Calculated properties

Q: What does r2SCANh give for F6PdSn (#166)?
A: The theoretical electronic band gap is 2.03 eV.

Task: estimate the HSE06 result for AsGeHK2 (#11) (on the lattice of Rb2AsGeH).
Answer: theoretical electronic band gap 0.90 eV

Task: estimate the HSE06 result for CuLiMgSSnTe3 (#1).
Answer: theoretical electronic band gap 1.44 eV

In the lab, Bi2GeO5 (orthorhombic, Cmc21) shows an optical gap of 3.35 eV (powder, nanostructure, from absorption edge near 370 nm, nanosheet microflowers, UV-vis diffuse reflectance).
Q: What does HSE06 give for Bi2GeO5 (#36) (+1.5% biaxial strain in the (001) plane)?
A: The theoretical electronic band gap is 3.82 eV.

Task: estimate the r2SCAN+SOC result for AgAu3Cu3 (#107).
Answer: theoretical electronic band gap 0.00 eV

Task: estimate the HSE06 result for TiNi2Pt (P4/mmm).
Answer: theoretical electronic band gap 0.00 eV

Task: estimate the HSE06 result for BPt6Y2 (#225).
Answer: theoretical electronic band gap 0.00 eV

Q: What does LDA give for C7H9NO2S (#1) (at 2 GPa)?
A: The theoretical electronic band gap is 3.85 eV.

Q: What does M06-SX give for Ag2As4Sr3Zn2 (#164)?
A: The theoretical electronic band gap is 0.00 eV.

Task: estimate the HSE06 result for CaNi2AlSi (I-4m2).
Answer: theoretical electronic band gap 0.00 eV

In the lab, unstrained La2O3 (P-3m1) shows a band gap of 5.4 eV.
Task: estimate the PBE0 result for lanthanum sesquioxide (#62) (-1% biaxial strain in the (100) plane).
Answer: theoretical electronic band gap 4.51 eV

Task: estimate the WC result for CuSTeY (#14).
Answer: theoretical electronic band gap 0.51 eV

Q: What does CAM-B3LYP give for GeO4Si3Sr12 (#6)?
A: The theoretical electronic band gap is 3.15 eV.

Q: What does PBEsol give for AlFeO4 (#109)?
A: The theoretical electronic band gap is 0.00 eV.

Task: estimate the HSE06 result for YSc2GaN4 (Pmmm).
Answer: theoretical electronic band gap 1.61 eV

Q: What does HSE06 give for AgCu3 (#139) (on the lattice of Cu3In)?
A: The theoretical electronic band gap is 0.00 eV.